DFT (r2SCAN) gives LaSc4Si4 (space group #19) a ⟨V_Bader⟩(La) of 22.7 Å3, a ⟨V_Bader⟩(Sc) of 12.4 Å3 and a ⟨V_Bader⟩(Si) of 28.6 Å3.